Crystal  Symmetry  System  experimental value  Theory  Remark  Calculated band gap E<sub>g</sub> [eV]
CdKP  P6<sub>3</sub>/mmc  -  -  vdW-DF  -  0.18
HfWGeSi3  P4mm  -  -  r2SCAN meta-GGA  -  0.00
HfPtS2Se2  C2/m  -  -  DFT-LDA  -  0.00
Cd3PbS4  Pm-3m  -  -  DFT (PBEsol)  -  0.00
ZrTi<sub>2</sub>Sr<sub>3</sub>O<sub>9</sub>  P-3m1  (0001)-plane biaxial strain: +1.2%  -  HSE03  -  3.33
Mn<sub>3</sub>AsTe<sub>4</sub>  I-42m  -  -  DFT (PBEsol)  not the ground state  0.00
Tl<sub>2</sub>Al<sub>2</sub>OSe<sub>3</sub>  P3m1  -  -  HSE06 hybrid DFT  -  0.57
Al<sub>3</sub>BAs<sub>4</sub>  Pmm2  -  -  HSE06 hybrid DFT  -  1.49
Al<sub>3</sub>PdZr<sub>2</sub>  R-3m  -  -  r²SCAN+D3(BJ)-ATM  -  0.00
Rb2CdGeSe4  I-42m  -  -  HSE06 hybrid DFT  -  2.80
SnZn<sub>2</sub>AuCa  I4mm  using the CaAuZn<sub>2</sub>Ge cell parameters  -  rMS-RPBEl  -  0.00
wurtzite ZnS  P6<sub>3</sub>mc  (10-10) in-plane biaxial strain of +2%, no out-of-plane cell relaxation  unstrained ZnS (2H, P63mc): band gap = 3.91 eV (2 K, gap at Gamma)  DD-RSH-CAM  -  3.73
MgBeGe2P4  I-4  -1.2% biaxial strain in the (001) plane  -  DFT-LDA  -  0.98
RbO<sub>2</sub>Cl  Cmcm  (001) in-plane biaxial strain of +1%, no out-of-plane cell relaxation  -  HSE06 hybrid DFT  -  4.19
Mg<sub>2</sub>SiO<sub>4</sub>  Cmc2<sub>1</sub>  at p = 10 GPa  Mg2SiO4 (forsterite, Pnma) at ambient pressure: optical gap = 7.5 eV (single crystal, onset of absorption, possibly excitonic, band gap may be higher, optical transmission)  HSE06 hybrid DFT  -  7.34
Li2TlBiBr6  R-3  -  -  DD-r²SCANH  -  4.74
NiPd<sub>5</sub>  P4/mmm  -  -  PBEsol+DMFT  -  0.00
Ca<sub>2</sub>SrNP  P4/mmm  -  -  GAM  -  0.00
Nb<sub>2</sub>SrCaBa<sub>2</sub>O<sub>9</sub>  P-3m1  -  -  HSE06 hybrid DFT  -  4.50
CoMo<sub>4</sub>P  I422  -  -  PBEsol+DMFT  -  0.00
PdHfHg  P4/nmm  -  -  HSE06 hybrid DFT  -  0.00
Zn<sub>2</sub>MgS<sub>2</sub>Te  Imm2  -  -  PBEsol+D3  -  1.18
Ga<sub>4</sub>HgAs<sub>4</sub>Te  R3m  -  -  HSE06 hybrid DFT  -  0.00
ordered Hf<sub>0.5</sub>Zr<sub>0.5</sub>Ag  P4mm  -  -  DFT-LDA  -  0.00